Simulation summary

TaB2 [P6/mmm, hexagonal], Re diffusing interstitially by DFT (r2SCAN) (remark: not checked against measurements; the ideal crystal is unstable in this method) => migration barrier within the (001) plane 3.32 eV, upper bound on the 3D migration barrier 4.48 eV, highest saddle-point energy along the Re diffusion path relative to bulk Re 11.63 eV, ΔE (true interstitial − most stable form, on a host atom's site) 2.44 eV, activation energy for migration as a true interstitial, with no stop on a host atom's site 1.57 eV
W(110), with half a layer of O in threefold hollows (2×1), after adsorbing 14.2 F per nm², removal of one surface atom as WOF4(g), 1.13 nm² cell by RPBE//r2SCAN+rVV10 (remark: not checked against measurements; a rebuilt layer, which a real surface needn't reach; an upper bound) => lowest removal energy found among the sites, with any ligands supplied by the surface 0.32 eV
clean GaAs(001)-c(4×4)β, reaction CCl4(g) → CCl3* + Cl* (dissociative adsorption) at the two atoms of one dimer (bare As and bare As), the dimer is the middle one of its block, 1.28 nm² cell by transition-state theory on rev-vdW-DF2//r2SCAN+rVV10 (remark: r2SCAN+rVV10 missed its lab check on barriers; its electronic state is in doubt; the path was followed in a higher electronic state; the saddle may be that of another motion) => log10 of the rate in s⁻¹ per unoccupied site for gas-phase reactant at 1 Torr crossing the barrier at 400 °C -2.7, log10 of the rate in s⁻¹ per unoccupied site for gas-phase reactant at 1 Torr crossing the barrier at 550 °C -1.5, log10 of the rate in s⁻¹ per unoccupied site for gas-phase reactant at 1 Torr crossing the barrier at 700 °C -0.8, common logarithm of the rate constant in s⁻¹ for the adsorbed reactant to cross the barrier at 400 °C 5.3, common logarithm of the rate constant in s⁻¹ for the adsorbed reactant to cross the barrier at 550 °C 6.8, common logarithm of the rate constant in s⁻¹ for the adsorbed reactant to cross the barrier at 700 °C 7.8
4H-SiC [P63mc, hexagonal], vacancy-P pair (VSi–PSi), lowest formation energy configuration for each q by hybrid DFT (HSE06) (remark: the spin is unsure; its two charges lie on unlike sites or axes; not checked against measurements) => CTL (0/-1) referenced to the valence band edge, cell volume changed hydrostatically by -1.5% 1.812 eV, CTL (0/-1) referenced to the valence band edge, cell volume changed hydrostatically by +1.5% 1.779 eV, ε(0/-1) − E_VBM at -2% biaxial (001) strain 1.751 eV, ε(0/-1) − E_VBM at +2% biaxial (001) strain 1.638 eV, thermodynamic transition level (0/-1) relative to the valence band maximum, uniaxial stress along [100] giving -1% strain, energetically preferred orientation 1.728 eV, thermodynamic transition level (0/-1) relative to the valence band maximum, uniaxial stress along [100] giving +1% strain, energetically preferred orientation 1.745 eV